First-principles data

1. aluminum-doped germanium with a dopant concentration of 10^19.75 cm⁻³, grown at 675 °C under a hydrogen partial pressure of 10^−1.5 bar and subsequently annealed at 675 °C: HSE (25% exact exchange in Si, 33% in Ge) defect energies with mass action (remark: an upper limit) compensating charge density (log10 of the value in cm⁻³) 12
2. rhombohedral cesium germanium iodide: DD-r2SCANH with spin-orbit coupling calculated band gap 1.18 eV; vs measured: band gap = 1.6 eV
3. LaB2C2 (P4/mbm), (111) surface: r2SCAN+rVV10 workfunction 2.65 eV
4. zircon-type samarium vanadate: r2SCAN mass density 5.22 g/cm³, ΔE vs. competing phases -237 meV per atom
5. Hf4Rh4Hg3 (I4mm): r2SCAN+rVV10 mass density 14.19 g/cm³, ΔE vs. competing phases 95 meV per atom, cohesive energy 5.34 eV/atom, DOS at EF 0.60 per eV per atom
6. HgZr2AsTe2 (P-3m1): r2SCAN formation energy from the elements -0.97 eV/atom
7. CaLaSi(11-23) surface (P63/mmc): r2SCAN γ_surf 0.62 J m⁻²
8. SrAgSF (Ibca): r2SCAN V/N 19.2 A^3/atom
9. CaYPd2 (Fm-3m): PBE mass density 6.53 g/cm³, ΔE vs. competing phases 22 meV per atom, cohesive energy 4.16 eV/atom, DOS at EF 0.54 per eV per atom
10. CaAuPb(11-20) surface (P-6m2): r2SCAN γ_surf 0.79 J m⁻²
11. PaBO4 (I41/amd): DD-r2SCANH with spin-orbit coupling Eg^dir − Eg (DD-r2SCANH) 0.07 eV
12. MgPd2Sn (P63/mmc): r2SCAN V/N 18.2 A^3/atom
13. CaTc3Rh3P4 (P-6m2), (20-21) surface: PET-MAD MLIP transition-state energy for N2 dissociation on MLIP-relaxed structures 0.47 eV, ΔE_ads of undissociated N2 (relaxed and computed with an ML potential) -1.40 eV, MLIP energy of adjacent coadsorbed N2 fragments (MLIP-relaxed structures) -1.30 eV
14. HfSi2 (Cmmm), (100) surface: r2SCAN workfunction 4.33 eV; vs measured: HfSi2 (Cmcm): work function = 4.51 eV (298 K)
15. silver on a film of 3 ZnS atomic layers on (110)-oriented GaP: our DFT code (PBE) electron SBH 1.74 eV, log10 of the density of states at midgap 12.96 per eV and cm², work of separation 0.858 J m⁻²
16. Cs2YbI4 (I4/mmm): r2SCAN+rVV10 formation energy from the elements -1.77 eV/atom
17. Ir overlayer on Pd/Ag(111) (−2% applied strain, 50 °C, 100 Pa): RPBE activation energy for O + H 1.41 eV
18. CeMgNi4 (F-43m): r2SCAN+rVV10 magnetic moment per atom 0.00 μB/atom
19. three-coordinated fluorine in 3-nm-thick HfO2 on top of 1.45-nm-thick SiO2 with a dipole potential step of −0.14 V: HSE06 trap levels in multiphonon rate equations with Poisson's equation threshold drift as log₁₀(ΔVTH/1 mV) -0.809
20. HfIrSi(112) surface (Pnma): r2SCAN workfunction 4.38 eV
21. HfO2: monoclinic HfO2 with 2 N and 1 O added, structure e17d9c: r2SCAN ΔE vs. initial structure -0.90 eV
22. SrFe2P2 (I4/mmm): r2SCAN mass density 4.90 g/cm³, ΔE vs. competing phases -93 meV per atom, cohesive energy 4.37 eV/atom, DOS at EF 0.14 per eV per atom
23. −1.7%-strained Si(111) with a 1:1:1 mixed CH3/H/I termination: VASP (HSE06) surface ionization potential 4.93 eV, EA 3.93 eV
24. Na6AuSc5O12 (P-1): r2SCAN mass density 4.35 g/cm³, ΔE vs. competing phases 44 meV per atom
25. PdAsP (P213): r2SCAN magnetic moment per atom 0.00 μB/atom
26. K2NaScBr6 (R3): r2SCAN formation energy from the elements -1.95 eV/atom
27. SrBr2 (P-3m1): r2SCAN+U ΔSCF, scaled to measurement estimated position of the lowest-energy 4f–5d absorption of divalent europium 3.06 eV
28. La3SnS (Pm-3m): r2SCAN+rVV10 magnetic moment per atom 0.00 μB/atom
29. PbMg(BO3)2 (R-3): r2SCAN average electron effective mass 0.95 m_e
30. Sr3CaSnO6 (R-3c): r2SCAN calculated direct gap Eg^dir 4.15 eV
31. BaNH (Pnma): r2SCAN+rVV10 formation energy from the elements -0.78 eV/atom; vs measured: BaNH (Fm-3m): formation enthalpy = -53.8 kcal/mol (298 K)
32. LaZrN2 (I41/amd): r2SCAN mass density 7.13 g/cm³, cohesive energy 6.38 eV/atom, DOS at EF 0.271 per eV per atom